First-principles data

| crystal | case | functional | change in perpendicular dipole moment per cell from the starting surface to the end of the step (positive towards the vacuum, any evolved gas removed) [e Å] |
|---|---|---|---|
| (110) surface of silicon with every outermost atom terminated by a single fluorine atom | etch step (*Si)(*SiF)2SiF + F2(g) → (*SiF)2SiF2 + *SiF (F2 breaking the Si-Si back bond), cell area 1.25 nm² | r2SCAN+rVV10 | -0.06 |